compound, case, method, remark, shortest edge length of the pseudo-cubic unit cell [Å], intermediate axis length of the pseudocubic unit cell [Å], longest pseudocubic lattice constant [Å]
Ho-doped tetragonal (P42/nmc) ZrO2 with Ho on 18.8% of cation sites and compensating vacancies on 4.69% of O sites, "stress-free, one quasi-random Zr26Ho6O61 cell", LDA, not checked against measurements; nearer to cubic than to tetragonal, 5.081, 5.085, 5.085
"P42/nmc-phase ZrO2 with 3.12% Mg cation substitution, charge-compensated by vacancies on 1.56% of O sites, plus uncompensated vacancies on another 1.56% of O sites", "stress-free, one quasi-random Zr31MgO62 cell", r²SCAN, not checked against measurements, 5.088, 5.088, 5.206
Ba-doped polar orthorhombic Hf0.5Zr0.5O2 (Pca2₁) with Ba on 3.12% of cation sites and charge-compensating vacancies on 1.56% of O sites, "clamped to the polar phase's (111) plane at 0% biaxial strain, in its own lowest orientation, one quasi-random Zr16Hf15BaO63 cell", r²SCAN, not checked against measurements, 5.057, 5.103, 5.286
"orthorhombic (oIII, Pca2_1) Hf0.5Zr0.5O2 with 3.12% of its oxygen sites left vacant without charge compensation", "clamped to the polar phase's (111) plane at +2% biaxial strain, in its own lowest orientation, one quasi-random Hf16Zr16O62 cell", LDA, not checked against measurements, 5.025, 5.043, 5.241
t-phase ZrO2 (space group P42/nmc) with 3.12 cation% Ba and 3.12 cation% Mo, "stress-free, one quasi-random Zr30BaMoO64 cell", LDA, not checked against measurements, 5.056, 5.074, 5.142
Gd-doped polar orthorhombic HfO2 (Pca2₁) with Gd on 6.25% of cation sites and charge-compensating vacancies on 1.56% of O sites, "clamped to the polar phase's (111) plane at +2% biaxial strain, in its own lowest orientation, one quasi-random Hf30Gd2O63 cell", GGA-PBEsol, not checked against measurements, 5.080, 5.107, 5.288
"vacancy-compensated Sc-doped HfO2 in the antipolar Pbca structure, 6.25% Sc on cation sites, 1.56% V_O on O sites", "clamped to the polar phase's (111) plane at -1% biaxial strain, in its own lowest orientation, one quasi-random Hf30Sc2O63 cell", r2SCAN+rVV10, not checked against measurements, 4.983, 5.039, 5.205
t-phase Hf0.5Zr0.5O2 (space group P42/nmc) with 3.12 cation% Sr and 6.25 cation% Ta, "stress-free, one quasi-random Zr15Hf14Ta2SrO64 cell", r²SCAN, "not checked against measurements; the tetragonal cell is distorted, and is tetragonal only on average", 5.106, 5.109, 5.194
"vacancy-compensated Tb-doped HfO2 in the antipolar Pbca structure, 6.25% Tb on cation sites, 1.56% V_O on O sites", "stress-free, one quasi-random Hf30Tb2O63 cell", r²SCAN, not checked against measurements, 5.042, 5.088, 5.248
Sr-doped polar orthorhombic ZrO2 (Pca2₁) with Sr on 6.25% of cation sites and charge-compensating vacancies on 3.12% of O sites, "clamped to the polar phase's (111) plane at -2% biaxial strain, in its own lowest orientation, one quasi-random Zr30Sr2O62 cell", LDA, not checked against measurements, 5.027, 5.075, 5.160
"(Al, Ta):Hf0.5Zr0.5O2, antipolar orthorhombic Pbca, Al/(all cations) = 6.25%, Ta/(all cations) = 6.25%", "clamped to the polar phase's (001) plane at -2% biaxial strain, in its own lowest orientation, one quasi-random Hf14Zr14Al2Ta2O64 cell", r2SCAN+rVV10, not checked against measurements, 4.898, 5.147, 5.207
t-phase Hf0.5Zr0.5O2 (space group P42/nmc) with 6.25 cation% Ba and 6.25 cation% W, "stress-free, one quasi-random Hf14Zr14Ba2W2O64 cell", r2SCAN+rVV10, "not checked against measurements; the tetragonal cell is distorted, and is tetragonal only on average", 5.133, 5.157, 5.215
P21/c monoclinic phase of HfO2 with La dopants at 12.5% of cation sites and charge-neutralizing O vacancies at 3.12% of sites, "clamped to the polar phase's (001) plane at +2% biaxial strain, in its own lowest orientation, one quasi-random Hf28La4O62 cell", r2SCAN+rVV10, not checked against measurements, 5.183, 5.196, 5.374
tetragonal (P42/nmc) HfO2 with S on 3.12% of the anion sites, "stress-free, Hf32O62S2 cell", HSE06, "not checked against measurements; the tetragonal cell is distorted, and is tetragonal only on average", 5.117, 5.131, 5.224
P21/c monoclinic phase of Hf0.25Zr0.75O2 with Ga dopants at 6.25% of cation sites and charge-neutralizing O vacancies at 1.56% of sites, "stress-free, one quasi-random Zr23Hf7Ga2O63 cell", HSE06, not checked against measurements, 5.143, 5.162, 5.324
In-doped polar orthorhombic ZrO2 (Pca2₁) with In on 6.25% of cation sites and charge-compensating vacancies on 1.56% of O sites, "clamped to the polar phase's (111) plane at -2% biaxial strain, in its own lowest orientation, one quasi-random Zr30In2O63 cell", GGA-PBEsol, not checked against measurements, 5.034, 5.053, 5.220